Calculated properties

## C1 Fe1 Li2 O7 P1 (space group P1̄, No. 2)
r²SCAN+U results
electrons per atom (filled shells, O 2p): 5.0
band centre from the valence band top (filled shells, O 2p): -3.32 eV

## Cr1 H6 K1 Rb2 (space group Fm3̄m, No. 225)
r2SCAN results
electrons per atom (filled shells, H 1s): 1.4
band centre from the valence band top (filled shells, H 1s): -1.54 eV

## Cu1 O32 W8 Y5 (space group C2, No. 5)
r2SCAN results
electrons per atom (filled shells, Y 4d): 1.1
band centre from the valence band top (filled shells, Y 4d): -5.56 eV
electrons per atom (filled shells, Cu 3d): 9.7
band centre from the valence band top (filled shells, Cu 3d): -0.53 eV
electrons per atom (filled shells, W 5d): 3.1
band centre from the valence band top (filled shells, W 5d): -6.57 eV

## Ag1 In1 Zn2 (space group Cm, No. 8)
r2SCAN results
electrons per atom (filled shells, In 5p): 3.0
band centre from the Fermi level (filled shells, In 5p): -3.44 eV

## C17H12ClNO2 (space group P-1)
r²SCAN+rVV10 results
electrons per atom (filled shells, C 2p): 2.7
band centre from the valence band top (filled shells, C 2p): -5.48 eV
electrons per atom (filled shells, H 1s): 0.6
band centre from the valence band top (filled shells, H 1s): -6.73 eV
electrons per atom (filled shells, O 2p): 4.7
band centre from the valence band top (filled shells, O 2p): -4.61 eV

## C₁₀H₁₃NO₃ (space group P1̄, No. 2)
r²SCAN+rVV10 results
electrons per atom (filled shells, N 2p): 3.4
band centre from the valence band top (filled shells, N 2p): -5.80 eV

## Al1 Ni15 Sb4 (space group P4/mmm, No. 123)
r2SCAN results
electrons per atom (filled shells, Sb 5p): 3.5
band centre from the Fermi level (filled shells, Sb 5p): -5.56 eV

## Pd2IrTe6 (space group P-31m)
r²SCAN+rVV10 results
electrons per atom (filled shells, Te 5p): 4.1
band centre from the Fermi level (filled shells, Te 5p): -3.45 eV

## Sr2PtCu2 (space group Immm)
r2SCAN results
electrons per atom (filled shells, Pt 5d): 9.4
band centre from the Fermi level (filled shells, Pt 5d): -3.07 eV
electrons per atom (filled shells, Cu 3d): 9.8
band centre from the Fermi level (filled shells, Cu 3d): -2.93 eV

## CaNi2As2 (space group I4/mmm)
r2SCAN results
electrons per atom (filled shells, Ni 3d): 9.0
band centre from the Fermi level (filled shells, Ni 3d): -2.07 eV
electrons per atom (filled shells, As 4s): 1.7
band centre from the Fermi level (filled shells, As 4s): -12.10 eV
electrons per atom (filled shells, As 4p): 4.0
band centre from the Fermi level (filled shells, As 4p): -4.41 eV

## Ag2 Cu1 Mg4 (space group R3̄m, No. 166)
r2SCAN results
electrons per atom (filled shells, Cu 3d): 9.9
band centre from the Fermi level (filled shells, Cu 3d): -3.04 eV
electrons per atom (filled shells, Ag 4d): 9.9
band centre from the Fermi level (filled shells, Ag 4d): -5.56 eV

## As2 Cs2 O6 Sn1 (space group P3̄m1, No. 164)
r2SCAN results
electrons per atom (filled shells, Cs 5p): 5.9
band centre from the valence band top (filled shells, Cs 5p): -7.53 eV
electrons per atom (filled shells, Sn 5s): 0.7
band centre from the valence band top (filled shells, Sn 5s): -7.04 eV
electrons per atom (filled shells, Sn 5p): 0.9
band centre from the valence band top (filled shells, Sn 5p): -4.59 eV

## Ir2 Mg2 Si3 (space group C2/m, No. 12)
r2SCAN results
electrons per atom (filled shells, Ir 5d): 8.3
band centre from the Fermi level (filled shells, Ir 5d): -3.77 eV
electrons per atom (filled shells, Si 3p): 3.0
band centre from the Fermi level (filled shells, Si 3p): -4.60 eV

## Sr2BiOsO6 (space group C2/m)
r2SCAN results
electrons per atom (filled shells, O 2p): 5.1
band centre from the valence band top (filled shells, O 2p): -3.52 eV

## Co4 Hf5 Mn1 (space group P4/mmm, No. 123)
r2SCAN results
electrons per atom (filled shells, Hf 5d): 3.2
band centre from the Fermi level (filled shells, Hf 5d): -2.46 eV
electrons per atom (filled shells, Mn 3d): 6.0
band centre from the Fermi level (filled shells, Mn 3d): -1.17 eV
electrons per atom (filled shells, Co 3d): 7.8
band centre from the Fermi level (filled shells, Co 3d): -2.42 eV

## Ga3 La4 Pd1 (space group Pmm2, No. 25)
r2SCAN results
electrons per atom (filled shells, Ga 4s): 1.1
band centre from the Fermi level (filled shells, Ga 4s): -5.96 eV
electrons per atom (filled shells, Ga 4p): 2.2
band centre from the Fermi level (filled shells, Ga 4p): -1.49 eV

## ScMoO4Cl (space group C2/m)
r2SCAN results
electrons per atom (filled shells, Cl 3p): 5.5
band centre from the valence band top (filled shells, Cl 3p): -0.91 eV

## Au1 C1 Fe1 La2 (space group P4/mmm, No. 123)
r2SCAN results
electrons per atom (filled shells, Au 5d): 9.6
band centre from the Fermi level (filled shells, Au 5d): -4.85 eV
electrons per atom (filled shells, C 2p): 3.4
band centre from the Fermi level (filled shells, C 2p): -2.65 eV

## christelite (Cu₂Zn₃(SO₄)₂(OH)₆·4H₂O)
r²SCAN+U results
electrons per atom (filled shells, Cu 3d): 9.2
band centre from the valence band top (filled shells, Cu 3d): -3.10 eV
electrons per atom (filled shells, Zn 3d): 10
band centre from the valence band top (filled shells, Zn 3d): -4.15 eV
electrons per atom (filled shells, H 1s): 0.3
band centre from the valence band top (filled shells, H 1s): -7.34 eV

## C₈H₁₆N₂O₆Zn (space group P2₁/c, No. 14)
r²SCAN+rVV10 results
electrons per atom (filled shells, N 2p): 3.5
band centre from the valence band top (filled shells, N 2p): -4.23 eV
electrons per atom (filled shells, H 1s): 0.6
band centre from the valence band top (filled shells, H 1s): -5.54 eV
electrons per atom (filled shells, Zn 3d): 10
band centre from the valence band top (filled shells, Zn 3d): -4.12 eV

## Ba1 Ca2 Ga2 (space group C2/m, No. 12)
r2SCAN results
electrons per atom (filled shells, Ba 5p): 6.0
band centre from the Fermi level (filled shells, Ba 5p): -14.18 eV
electrons per atom (filled shells, Ga 4s): 1.4
band centre from the Fermi level (filled shells, Ga 4s): -5.86 eV
electrons per atom (filled shells, Ga 4p): 3.0
band centre from the Fermi level (filled shells, Ga 4p): -1.48 eV

## O8 Tb1 V2 Y1 (space group I4̄m2, No. 119)
r2SCAN results
electrons per atom (filled shells, Tb 5d): 1.1
band centre from the valence band top (filled shells, Tb 5d): -2.58 eV
electrons per atom (filled shells, Y 4d): 1.1
band centre from the valence band top (filled shells, Y 4d): -2.55 eV
electrons per atom (filled shells, V 3d): 2.9
band centre from the valence band top (filled shells, V 3d): -3.00 eV

## Ba1 S6 U1 Zr1 (space group P3̄1c, No. 163)
r²SCAN+rVV10 results
electrons per atom (filled shells, Ba 5p): 6.0
band centre from the valence band top (filled shells, Ba 5p): -12.02 eV
electrons per atom (filled shells, U 6d): 2.9
electrons per atom (filled shells, U 5f): 2.8
band centre from the valence band top (filled shells, U 5f): -1.01 eV
electrons per atom (filled shells, Zr 4d): 2.6

## Ca1 Ga1 Ge1 N1 Sr1 (space group P2₁/m, No. 11)
r2SCAN results
electrons per atom (filled shells, Ge 4p): 3.6
band centre from the valence band top (filled shells, Ge 4p): -2.00 eV
electrons per atom (filled shells, N 2p): 4.6
band centre from the valence band top (filled shells, N 2p): -2.79 eV